DFT results

formula & symmetry & theory & birefringence & refractive index & experimental value \\
\hline
NbGdO$_{4}$ & I4$_{1}$/a, No. 88 & HSE06, on the structure from r2SCAN, of the electrons alone, at long wavelengths & 0.057 & 2.063 & - \\
zircon-type LuVO4 & I41/amd & HSE06, of the electrons alone, at long wavelengths & 0.168 & 1.958 & - \\
V$_{2}$SrO$_{6}$ & Pnma, No. 62 & HSE06, of the electrons alone, at long wavelengths & 0.153 & 1.965 & - \\
cubic LaAlO3 & Pm-3m & HSE06, of the electrons alone, at long wavelengths & 0.000 & 2.054 & LaAlO3 (phase not stated): refractive index = 4.98 (at 299792 nm, at 1 THz) \\
CaTa2O6 & Pnma & HSE06, of the electrons alone, at long wavelengths & 0.152 & 2.059 & - \\
epsilon-V$_{4}$Ag$_{2}$O$_{11}$ & - & r2SCAN, of the electrons alone, at long wavelengths & 0.252 & 2.544 & - \\
Gd3GaO6 & Cmc21 & HSE06, on the structure from r2SCAN, of the electrons alone, at long wavelengths & 0.032 & 1.951 & - \\
FeBi$_{3}$O$_{6}$ & Cmc2$_{1}$, No. 36 & HSE06, on the structure from r2SCAN, of the electrons alone, at long wavelengths & 0.088 & 2.378 & - \\